Computed values

## Ge2N2O in Cm, Rh substituting for Ge, 1 in 12
DFT (LDA) results
remark: doubtful: it includes the strain energy of another functional's geometry
substitution energy: 4.80 eV

## antifluorite magnesium germanide in Fm-3m, no. 225, Mg-site Lu (Lu(Mg)), 1 out of 32
DFT-r2SCAN results
substitution energy: -0.13 eV

## Ti4AuInC2 in P-6m2, Al substituting for In, 1 in 4
DFT-r2SCAN results
substitution energy: 0.01 eV

## MgSc2CSn in P2/m, no. 10, Mg-site Cd (Cd(Mg)), 1 out of 6
DFT-r2SCAN results
substitution energy: 1.21 eV

## TaMn5Al4 in P4/mmm, Cu substituting for Mn (site 2 of 3), 1 in 20
PET-OMat-S (machine-learned potential) results
substitution energy: 0.55 eV

## BaBiSe3 in P-1, S substituting for Se (5-fold site), 1 in 18
DFT-r2SCAN results
substitution energy: -0.09 eV

## T′-phase lanthanum cuprate, La-site Ta (Ta(La)), 1 out of 10
BEEF-vdW results
remark: doubtful: it includes the strain energy of another functional's geometry
substitution energy: 0.24 eV

## gurimite (barium orthovanadate), vanadium-site Rh (Rh(V)), 1 out of 4
DFT-PBEsol results
substitution energy: 8.66 eV

## Zn8Se3Te5 in P3m1, Sb substituting for Te (site 5 of 5), 1 in 15
DFT-HSE06 results
remark: doubtful: it includes the strain energy of another functional's geometry
substitution energy: 1.91 eV

## ZrIrSn in P-62c, no. 190, Sn-site Cd (Cd(Sn)), 1 out of 12
DFT-PBEsol results
remark: doubtful
substitution energy: 0.99 eV

## ZnIn4Ga5 in P1, no. 1, Ga-site Li (Li(Ga)) (site 1 of 5), 1 out of 15
DFT-HSE06 results
substitution energy: -0.52 eV

## InGaSb2 in Pm, Si substituting for Sb (site 5 of 6), 1 in 12
DFT-HSE06 results
remark: doubtful: it includes the strain energy of another functional's geometry
substitution energy: 1.15 eV

## ZnMoO4 in P2/c, Sb substituting for Mo, 1 in 4
rVV10 results
remark: doubtful: it includes the strain energy of another functional's geometry
substitution energy: 4.59 eV

## Ba2AgAuSb2 in P-6m2, no. 187, Sb-site Ge (Ge(Sb)) (next to 3 Ag), 1 out of 8
DFT-r2SCAN results
substitution energy: 1.44 eV

## Na2ScO6I in R-3, no. 148, I-site Te (Te(I)), 1 out of 4
DFT-HSE06 results
remark: doubtful: it includes the strain energy of another functional's geometry
substitution energy: -0.69 eV

## Nb5Ge2Sb in Fmmm, no. 69, Sb-site Cd (Cd(Sb)), 1 out of 4
DFT-PBEsol results
substitution energy: 1.27 eV

## Ga6TeSe2S3 in P3m1, no. 156, Ga-site Hg (Hg(Ga)) (site 3 of 6), 1 out of 18
rev-vdW-DF2 results
substitution energy: 1.33 eV

## Pt2Al3 in P-3m1, no. 164, Al-site vanadium (11-fold site), 1 out of 27
DFT (LDA) results
remark: doubtful: it includes the strain energy of another functional's geometry
substitution energy: 2.08 eV

## Ag2CdSnSe4 in Pm, Al substituting for Cd, 1 in 4
vdW-DF2 results
remark: doubtful: it includes the strain energy of another functional's geometry
substitution energy: -1.63 eV

## Ti3Ru2Cu in P4/mmm, no. 123, Cu-site Mn (Mn(Cu)), 1 out of 4
r2SCAN+rVV10 results
substitution energy: -0.31 eV

## CaAu6Si2 in P4/mmm, Cu substituting for Au (14-fold site), 1 in 24
DFT-PBEsol results
remark: doubtful
substitution energy: 0.19 eV

## Y2AuIn8 in Cmmm, Zr substituting for Y, 1 in 6
DFT-r2SCAN results
remark: doubtful
substitution energy: 1.28 eV

## Ti2Ru5Al3 in P-1, no. 2, Al-site Fe (Fe(Al)) (site 1 of 2), 1 out of 9
DFT-PBEsol results
substitution energy: 1.61 eV

## permingeatite (Cu3SbSe4), Sb-site Rh (Rh(Sb)), 1 out of 4
DFT-r2SCAN results
substitution energy: 0.16 eV